Simulation summary

| Compound | Functional | Remark | Result |
|---|---|---|---|
| P63mc CdS(10-10) on P42/mnm TiO2(110) | r2SCAN+rVV10 | - | interfacial work of separation 0.91 J/m^2; minimum atom–atom distance between film and substrate 2.23 Å; interfacial dipole energy 0.08 eV |
| PdAs₂(110) (Pa3̄) on a MgGeO₃(010) (C2/c) substrate | r2SCAN+rVV10 | this method failed a lab check: work of separation | interfacial work of separation 0.49 J/m^2 |
| NiSi₂(110) (fluorite structure)–Sc(0001) interface | r2SCAN+rVV10 | this method failed its lab check | interfacial work of separation 3.60 J/m^2; interfacial work of adhesion (bounded above by 2γ of the metal) 3.00 J/m^2; Young–Dupré contact angle 0 deg |
| Ta₂B(101) (I4/mcm) on an YMg(100) (Pm3̄m) substrate | r2SCAN+rVV10 | - | interfacial work of separation 3.54 J/m^2; minimum atom–atom distance between film and substrate 2.52 Å; contact potential Vc 0.64 eV |
| PrH₂(110) (Fm3̄m) on a PbS(100) (Fm3̄m) substrate | r2SCAN+rVV10 | this method failed a lab check: work of separation | interfacial work of separation 1.25 J/m^2 |
| P63/mmc AlTi4N3(0001) on Pm-3m ScPt(111) | r2SCAN+rVV10 | - | interfacial work of separation 3.76 J/m^2; minimum atom–atom distance between film and substrate 2.51 Å; contact potential Vc 0.53 eV |
| WSi₂(001) (I4/mmm) on a VFeSb(110) (F4̄3m) substrate | r2SCAN+rVV10 | this method failed a lab check: work of separation | interfacial work of separation 3.16 J/m^2 |
| Zr₅Al₃C(101̄0) (P6₃/mcm) on a TiO₂(112) (I4₁/amd) substrate | r2SCAN+rVV10 | this method failed a lab check: work of separation | interfacial work of separation 1.72 J/m^2 |
| GdTaO₄(001) (P2/c) on a ScAl₃N₄(010) (Cm) [wurtzite (11-20)] substrate | r2SCAN+rVV10 | - | interfacial work of separation 2.83 J/m^2; minimum atom–atom distance between film and substrate 1.79 Å; interfacial dipole energy 1.67 eV |
| R-3c AlF3(0001) on P63/mmc MnTe(10-12) | r2SCAN+rVV10 | - | interfacial work of separation 0.59 J/m^2; minimum atom–atom distance between film and substrate 2.14 Å; interfacial dipole energy 2.11 eV |
| HfO₂(110) (Pca2₁) on a Cu₂GeS₃(010) (Cc) substrate | r2SCAN+rVV10 | - | interfacial work of separation 1.41 J/m^2; minimum atom–atom distance between film and substrate 1.84 Å; interfacial dipole energy -1.74 eV |
| Sb₂Te(0001) (P3̄m1) on a SrNb₂O₆(011) (P2₁/c) substrate | r2SCAN+rVV10 | this method failed a lab check: work of separation | interfacial work of separation 0.34 J/m^2 |
| Fm-3m Co2FeAl(110) on P-4m2 AlInAs2(100) [zincblende (110)] | r2SCAN+rVV10 | this method failed a lab check: work of separation | interfacial work of separation 2.39 J/m^2 |
| TmOI(001) (P4/nmm) on a Na₂O(111) (Fm3̄m) substrate | r2SCAN+rVV10 | - | interfacial work of separation 0.19 J/m^2; minimum atom–atom distance between film and substrate 3.21 Å; interfacial dipole energy 0.15 eV |
| KI(110) (Fm3̄m) on a GeTe(112̄0) (R3m) substrate | r2SCAN+rVV10 | - | interfacial work of separation 0.23 J/m^2; minimum atom–atom distance between film and substrate 3.16 Å; interfacial dipole energy -0.62 eV |
| HfO₂(001) (P4₂/nmc) on a Na₃As(0001) (P6₃/mmc) substrate | r2SCAN+rVV10 | - | interfacial work of separation 0.67 J/m^2; minimum atom–atom distance between film and substrate 2.26 Å; interfacial dipole energy 1.28 eV |
| LaOCl(001) (P4/nmm) on a Ge₂As₂Te₅(0001) (P3̄m1) substrate | r2SCAN+rVV10 | - | interfacial work of separation 0.22 J/m^2; minimum atom–atom distance between film and substrate 3.47 Å; interfacial dipole energy 0.04 eV |
| NbGa₃(001) (I4/mmm) on a TiO₂(112) (I4₁/amd) substrate | r2SCAN+rVV10 | this method failed a lab check: work of separation | interfacial work of separation 1.43 J/m^2 |
| CuAlSe₂(110) (I4̄2d) on a Si₃Ge(112) (P4̄m2) [diamond structure (110)] substrate | r2SCAN+rVV10 | - | interfacial work of separation 1.83 J/m^2; d_min across the interface 2.24 Å; dipole at the interface -0.29 eV |
| B-ended HfB₂(0001) (aluminium diboride structure)–Os(0001) interface | r2SCAN+rVV10 | - | interfacial work of separation 5.25 J/m^2; interfacial work of adhesion (bounded above by 2γ of the metal) 5.25 J/m^2; Young–Dupré contact angle 64 deg; interfacial spacing d 1.92 Å |
| W(110) on MgO(110) (rock salt structure) | r2SCAN+rVV10 | this method failed a lab check: a work of adhesion's change between two substrates | interfacial work of separation 2.06 J/m^2; interfacial work of adhesion (bounded above by 2γ of the metal) 2.06 J/m^2; Young–Dupré contact angle 118 deg |
| P63/mcm Ti5Si3(10-10) on Pbcn FeAl3Si2(100) | r2SCAN+rVV10 | - | interfacial work of separation 3.55 J/m^2; minimum atom–atom distance between film and substrate 2.34 Å; contact potential Vc -0.94 eV |
| Ti-ended TiB₂(0001) (aluminium diboride structure)–CoAl(110) interface | r2SCAN+rVV10 | - | interfacial work of separation 4.92 J/m^2; interfacial work of adhesion (bounded above by 2γ of the metal) 4.92 J/m^2; Young–Dupré contact angle 33 deg; interfacial spacing d 2.22 Å |
| La₂SiO₅(1̄01) (X1 oxyorthosilicate structure)–Cr(110) interface | r2SCAN+rVV10 | this method failed a lab check: a work of adhesion's change between two substrates | interfacial work of separation 1.50 J/m^2; interfacial work of adhesion (bounded above by 2γ of the metal) 1.50 J/m^2; Young–Dupré contact angle 121 deg |
| Pm-3m BaMoO3(110) on Pm-3n V3Sn(110) | r2SCAN+rVV10 | - | interfacial work of separation 3.45 J/m^2; minimum atom–atom distance between film and substrate 1.87 Å; contact potential Vc -0.49 eV |
| PtSe₂(0001) (P3̄m1) on a Bi₂Se₃(0001) (R3̄m) substrate | r2SCAN+rVV10 | this method failed a lab check: work of separation | interfacial work of separation 0.26 J/m^2 |
| YF₃(010) (β-YF3 structure)–Sb(0001) interface | r2SCAN+rVV10 | this method failed a lab check: a work of adhesion's change between two substrates | interfacial work of separation 0.24 J/m^2; interfacial work of adhesion (bounded above by 2γ of the metal) 0.24 J/m^2; Young–Dupré contact angle 102 deg |
| Ru(0001) (P6₃/mmc) on a HoTl(111) (Pm3̄m) substrate | r2SCAN+rVV10 | - | interfacial work of separation 3.10 J/m^2; minimum atom–atom distance between film and substrate 2.44 Å; contact potential Vc 2.24 eV |
| HfSi(210) (FeB structure)–CuZn(110) interface | r2SCAN+rVV10 | - | interfacial work of separation 2.57 J/m^2; interfacial work of adhesion (bounded above by 2γ of the metal) 2.57 J/m^2; Young–Dupré contact angle 54 deg; interfacial spacing d 1.83 Å |
| HoAs(100) (Fm3̄m) on a P(010) (Cmce) substrate | r2SCAN+rVV10 | this method failed a lab check: work of separation | interfacial work of separation 0.55 J/m^2 |
| Pm-3m RuAl(100) on Fm-3m GeTe(100) | r2SCAN+rVV10 | this method failed a lab check: work of separation | interfacial work of separation 3.93 J/m^2 |
| LuMg(100) (Pm3̄m) on a Hf(101̄0) (P6₃/mmc) substrate | r2SCAN+rVV10 | - | interfacial work of separation 2.84 J/m^2; minimum atom–atom distance between film and substrate 2.91 Å; contact potential Vc -0.77 eV |